Calculated properties

[r2SCAN+rVV10] OH on clean monoclinic WO₃(001), associative (non-dissociative) adsorption at 0.92 nm⁻²: Q_Bader(adsorbate), net = -0.10 e, vacuum level shift upon adsorption = -0.08 eV, absolute net spin population of the adsorbate from Hirshfeld analysis = 0.75 μ_B
[r2SCAN with HSE06 band edges] alpha-Ga2O3 (space group R-3c), interstitial Au (remark: a lower state may be missing; spin-orbit coupling matters here, and is left out; less sure for a partly filled d or f shell; an unsure finite-size correction; a charge may not be stable; the host's gap may be too narrow; the guest may have taken a host atom's site): (+3/+2) charge transition level above the VBM = 2.36 eV, (+3/+2) charge transition level below the CBM = 2.27 eV
[rev-vdW-DF2 with HSE06 band edges] rhombohedral YOF, point defect Sc_{Y}, chemical potentials referenced to the elemental phases (remark: not checked against measurements): defect formation energy E^f for a mid-gap Fermi level = 0.74 eV, preferred defect charge q with the electron chemical potential at mid-gap = 0.00 e
[r2SCAN+rVV10] OH-terminated amorphous SiO₂ (4.1 OH nm⁻²), band of the antisymmetric C-H stretch of CH3 bonded to O (6 modes per cell) at the reacting site before the step O-H* + O-Hf(OMe)3* → (O)2Hf(OMe)2* + MeOH (earlier: Hf(OMe)4 monomer binds at O-H and loses OMe as MeOH), cell area 1.5 nm² (remark: one small patch, and a learned potential made the glass): mean bond length ⟨r⟩ of the stretching bonds = 1.095 Å, bond-parallel Cartesian force constant k∥ between the two bonded atoms = 29.0 eV/Å²
[r2SCAN] amorphous indium gallium oxide with an atomic In:Ga ratio of 1:2, Ga atom (bonded to 5 O; 2.72 Å from the defect) at an O vacancy holding two H (charge +2; as one H on metal and a hydroxyl; the missing O was bonded to 2 In and 1 Ga; nearest metals Ga at 1.9 Å, In at 2.3 Å, In at 2.4 Å, In at 3.4 Å and Ga at 3.5 Å) (remark: such values missed their lab check; a learned potential made the glass; includes a lasting rearrangement of the glass): NQCC C_Q for Ga-71 = 24.6 MHz, EFG asymmetry parameter η = 0.07
[harmonic transition-state theory on RPBE//rev-vdW-DF2] reaction Si₃H₈* → SiH₃SiH₂SiH₂* + H* on Si-terminated NbSi₂(101̄2) precovered with 7.8 CH₃O per nm², surface cell area 1.53 nm² (remark: the surface itself rearranges; an adsorbed state may be short-lived; it may split as it lands; the barrier may be too high, as the path starts above the reactants' lowest state; the layer rearranges into a higher form than its reference, and a lower one may exist; the reactant is unbound in this method, so this means little): log10(kf/s⁻¹) at 200 °C = -18.3, log10(kf/s⁻¹) at 300 °C = -13.3, log10(kf/s⁻¹) at 400 °C = -9.7
[r2SCAN on r2SCAN+rVV10 geometries] organosilicate glass (SiCOH) with one methyl group to three Si (modelled as Si30C10O55H30), reaction Si-CH3 + H2S → Si-SH + CH4 of one molecule with one Si-CH3 bond, at one 1.84 Å bond picked for a low transition state, with the attacked Si bonded to 3 O and 1 C, and the leaving C to 3 H and 1 Si at angles of 109°, 111° and 112° to the bond (remark: not checked against measurements; the glass is a bond-switching model): initial-state energy (molecule next to the bond) referenced to the free gas and the bare glass = -0.21 eV
[r2SCAN with HSE06 band edges] wurtzite BeO (space group P6₃mc, No. 186), point defect Auᵢ (remark: a lower state may be missing; a charge may not be stable; a further charge may be stable; the carriers may be the host's own): most positive thermodynamically stable charge state = 4 e
[r2SCAN on HSE06 geometries] diamond cubic Si, In_{Si}-Se_{Si}, charge 0, spin 1/2, about C3v symmetry, nucleus: Si with 4 Si at 2.35 to 2.36 Å, 3.86 Å from the atom with the most spin, mean of 3 alike (remark: probably depends on the cell's size; the isotropic part lacks core polarization): Fermi-contact hyperfine coupling a for silicon-29 = -13.9 MHz, anisotropic HF interaction constant b for ²⁹Si (defined by A∥ = a + 2b) = -0.79 MHz
[r2SCAN+rVV10] initially clean Cu(100) after adsorption of 15.8 S atoms per nm², removal of one surface atom as Cu(g), 1.01 nm² surface cell (remark: not checked against measurements; a rebuilt layer, which a real surface needn't reach; an upper bound): energy required for removal at the least strongly held site found, any ligands being taken from the surface = 4.32 eV
[r2SCAN] hafnium silicide (HfSi₂) (space group Cmcm, No. 63), isolated [100] wire in vacuum, 0.82 nm in diameter,, 12 atoms per unit cell, composition Hf₄Si₈: broken-bond fraction of the ideal bulk-truncated structure (bulk bonds ≤ 3.23 Å) = 31 %, fraction of undercoordinated atoms in the ideal bulk-cut structure = 83 %
[DD-r2SCAN] periclase (MgO), point defect Ti_{Mg}, N↑ − N↓ equivalent to 0 μB at q = +2 and 1 μB at q = +1 (remark: the carrier changes its orbital on the way; from an extrapolated curve; such barriers missed their lab check, and real ones can be far lower): classical activation energy for electron capture at charge +2, from the CC diagram = 2.22 eV
[PBEsol at r2SCAN's lattice] hexagonal La2O3 (space group P-3m1), Zr on La's site next to interstitial H, charge +2, C1 symmetry, local vibrational mode: the 2nd highest of 3 found about its light atoms, a bend or wag of H across its bond to O (remark: the structure may be metastable in r2SCAN; further local modes may be missing): ω_harm = 1102 cm^-1
[LC-ωPBE-D3(BJ)/SMD//B3LYP-D4] combined attack of HF and H₃O⁺ on a GeH₃-SiH₃ cluster representing SiGe with Ge–Si bond rupture in aqueous medium, reactants plus 3 explicit H2O, preformed etchant complex conc. 1 M, direct non-adduct route (remark: this method missed its lab check; ωB97M-V's barriers for Ge and SiGe are far above those from measured etch rates): overall free-energy barrier ΔG‡ (25 °C, largest climb from the reactants or any earlier minimum) = 199.2 kJ mol⁻¹, log10 k (Eyring, per bond, k in s⁻¹, 25 °C, 1 M preassociated etchant) = -22.1
[r2SCAN] amorphous indium gallium zinc oxide with an atomic ratio of In:Ga:Zn = 4:2:3, O atom (bonded to 1 In, 1 Ga and 2 Zn; 3.51 Å from the defect) at an O vacancy (charge 0; the missing O was bonded to 2 In and 2 Zn; nearest metals Zn at 1.8 Å, In at 1.9 Å, Zn at 2.1 Å, In at 2.4 Å and Ga at 3.4 Å) (remark: such values missed their lab check; a learned potential made the glass; the sign means little, as η is near 1): NQCC C_Q for ¹⁷O = -0.97 MHz, EFG asymmetry parameter η = 0.99
[r2SCAN ΔSCF on r2SCAN+rVV10 geometries] bare m-HfO₂(1̄11) surface, surface O atom (bonded to 2 Hf, and to Si of the adsorbate; 0.1 Å above the adsorbate-free surface's top heavy atom) beside the adsorbed product of the step SiH(NMe2)3 → SiH(NMe2)2* + NMe2*, adsorbate coverage of 0.76 per nm² (remark: its lab check passed, but had no case like this; the product may have lower forms): EB(O 1s) (adsorbate-free surface E_vac = 0, calibrated to one experimental line) = 536.64 eV, ΔEB(O 1s) relative to the substrate line = 1.16 eV, ΔBE_initial(O 1s) vs. substrate peak = 0.46 eV, O 1s core-level shift from the substrate line (final-state part only) = 0.70 eV
[optB88-vdW//rev-vdW-DF2] adsorbed AlH₂I on the Al/Cu-terminated (001) facet of the η2 phase of CuAl (lattice parameters a > c > b) (remark: the same calculation in rev-vdW-DF2 missed its lab check): adsorption energy, with more negative values meaning stronger binding = -2.24 eV, formation energy referenced to solid Al and gas-phase HI and H₂ = -2.48 eV
[r2SCAN+rVV10//rev-vdW-DF2] the reaction Rh(acac)2* + O* → Rh(acac)* + CH3C(O)2CHC(CH3)O* on Rh(100), acac: acetylacetonate (remark: this method puts whole depositions too far uphill): ΔE_rxn (species adsorbed separately) = 0.48 eV
[r2SCAN] amorphous indium gallium oxide with an atomic In:Ga ratio of 1:5, O atom (bonded to 1 In and 2 Ga; 2.94 Å from the defect) at an O vacancy holding one H (charge +1; as H on metal; the missing O was bonded to 1 In and 2 Ga; nearest metals Ga at 1.6 Å, Ga at 2.0 Å, In at 2.5 Å, Ga at 3.3 Å and Ga at 3.6 Å) (remark: not checked against measurements; a learned potential made the glass; without the cell's charged background, about 0.2 eV higher per unit of positive charge; with the core hole its sign may differ): ΔEB(O 1s, initial state) with respect to the pristine-film O average = -0.07 eV, initial-state contribution to the O 1s binding energy shift, referenced to the same atom with no defect present = 0.26 eV
[G0W0@ωB97X-D3(BJ)//ωB97X-D3(BJ)] gaseous SnH2(NHMe2), name: (dimethylamine)dihydridotin: vertical ionization energy from occupied level 1 (counted from the HOMO, degenerate levels as one) = 7.6 eV
[r2SCAN+rVV10] bare m-ZrO₂(001) surface, etch step CHF3(g) → CF2 (near the surface, with no covalent bond to it) + F (on 2 Zr) + H (on 1 O) (CHF3 breaking its C-F bond), 1.07 nm² surface cell (remark: the surface is metastable, as it has a lower form): ZPE correction to the adsorption energy before reaction = 0.03 eV, reaction ZPE change, ΔZPE_rxn (product minus separated reactants) = -0.08 eV
[r2SCAN ΔSCF] amorphous indium gallium oxide with an atomic In:Ga ratio of 2:1, O atom (neighbours Ga at 1.84 Å (which has 4 O), Ga at 1.92 Å (4 O), In at 2.18 Å (5 O); 3.68 Å from the defect) at an O vacancy holding one H (charge +1; as H on metal; the missing O was bonded to 1 In and 2 Ga; nearest metals In at 1.6 Å, Ga at 1.9 Å, Ga at 3.2 Å, In at 3.2 Å and Ga at 3.3 Å) (remark: not checked against measurements; a learned potential made the glass; includes a lasting rearrangement of the glass; without the cell's charged background, about 0.2 eV higher per unit of positive charge): O 1s core-level binding energy shift relative to the O average in the defect-free film = 0.46 eV
[HSE06] zinc-blende InP (space group F4̄3m, No. 216), B_{In}-Hᵢ, charge 0, spin 1/2, about C3v symmetry, nucleus: P with 1 H at 1.94 Å and 3 In at 2.54 Å, with the most spin (remark: this charge is never the stable one; the isotropic part lacks core polarization): eigenvalue of A(³¹P) closest to zero = 255 MHz, median-magnitude eigenvalue of A(³¹P) = 255 MHz, strongest principal phosphorus-31 hyperfine coupling = 848 MHz
[HSE06] h-BN, C_{B}-V_{N}, at the measured lattice, charge -1, spin 1/2, about C1 symmetry, nucleus: B with 3 N at 1.46 to 1.56 Å, 3.03 Å from the atom with the most spin (remark: this charge is never the stable one; in a test radical the isotropic part was over 25% off the all-electron value): ¹¹B isotropic HFCC = -1.28 MHz, b(¹¹B) (A∥ = a + 2b) = 0.94 MHz
[r2SCAN] VSi2 (space group P6222), N migration by the interstitial mechanism, at the highest saddle for diffusion in three dimensions, N next to 3 Si and 1 V: partial charge on nitrogen from Bader analysis = -2.10 e, N Bader volume = 10.8 Å^3
[LAK on r2SCAN geometries] amorphous indium gallium zinc oxide with an atomic ratio of In:Ga:Zn = 1:1:4, Zn atom (bonded to 3 O; to 4 O without the defect; 1.82 Å from the defect) at an O vacancy (charge 0; the missing O was bonded to 4 Zn; nearest metals Zn at 1.6 Å, Zn at 1.7 Å, Zn at 1.8 Å, Zn at 1.8 Å and Ga at 3.5 Å) (remark: such values missed their lab check; a learned potential made the glass): zinc-67 quadrupolar coupling C_Q = 15.0 MHz
[r2SCAN on r2SCAN+rVV10 geometries] adsorbate-free Mo(110), surface Mo atom (bonded to 10 Mo, and to N of the adsorbate; 0.1 Å above the adsorbate-free surface's top heavy atom) beside intact adsorbed HNEt2, adsorbate coverage of 0.89 per nm²: net Bader charge of the molybdenum atom in the ground state = 0.20 e, Bader atomic charge q(Mo) in the core-hole final state, hole charge counted = -0.24 e
[HSE06-D3(BJ)//r2SCAN+rVV10 with a ωB97M-V cluster correction] Si₀.₅Ge₀.₅(100) with coadsorbed OH (on every dimer Si) and H (on every dimer Ge) in an alternating-side pattern along the row, etch step (*Ge)2(*GeH)Si(OH) + HF(g) + H2O(g) → (*Ge)(*GeH)SiF(OH) + *GeH + H2O(g) (HF breaking the Si-Ge back bond, with H2O as the proton's relay), at the silicon atom that originally has one 1.66 Å Si-O bond and 2.39, 2.39 and 2.46 Å Si-Ge bonds, losing the 2.39 Å bond, 1.22 nm² per cell (remark: not checked against measurements; a better way to the gas may need less; one random arrangement of the alloy): E_des of the gaseous product = 0.56 eV
[CCSD(T)//PBE0-D3(BJ)] gas-phase reaction ZnCl(O2CH) → ZnCl + O2CH (remark: not checked against measurements; a large T1 diagnostic; the program warned about an electronic state): BDE_298 = 453.8 kJ mol⁻¹
[r2SCAN molecular dynamics] hydroxylated α-Al2O3(0001), with 5.1 terminal OH and 5.1 bridging OH per nm², recoil ejection of Al(OH) from the surface, kick along the outward normal to the group Al(OH) as a whole, which has 3 Al-O bonds to the surface and whose Al lies 2.31 Å below the highest atom, 1.37 nm² cell at 0 K, one trajectory after a recoil of 14.98 eV: m(Al(OH)) within the atomic spheres at t = 108.79 fs = 0.09 μ_B
[r2SCAN] In₂O₃ with an amorphous structure, O atom (bonded to 3 In at 2.03 to 2.15 Å) (the lower in coupling of 2 such), no defects, quench #7 (remark: such values missed their lab check; a learned potential made the glass): NQCC C_Q for ¹⁷O = 3.28 MHz, EFG asymmetry parameter η = 0.72
[PBE0-D3(BJ)//ωB97X-D3(BJ)] product complex (PC) for the abstraction Ta(CH₃O)₅(g) + NH₂(g) → Ta(CH₃O)₄(HCHO)(g) + NH₃(g), doublet state (remark: not checked against measurements): 298 K enthalpy referenced to the isolated reactants = -130.9 kJ mol⁻¹